Ca2Ni3O8 in C2/m by r2SCAN+U -> nearest neighbours (Ni–O) 1.84 Å, nearest neighbours (Ca–O) 2.23 Å
LaEuCuO4 in I4mm by r²SCAN -> energy of formation -2.67 eV per atom
RuSe2 in Pa-3 by r²SCAN -> energy of formation -0.52 eV per atom [measured: formation enthalpy -161.5 kJ/mol (pyrite type, 298 K)]
Ti2RhGe2 in #127 by r²SCAN -> plasma frequency 1.91 eV, rms Fermi velocity 2.09 ×10⁵ m/s, resistivity times mean free path 30.9 ×10⁻¹⁶ Ω m², lowest plasma frequency 1.36 eV, highest plasma frequency 2.70 eV, resistivity times mean free path along best axis 15.3 ×10⁻¹⁶ Ω m²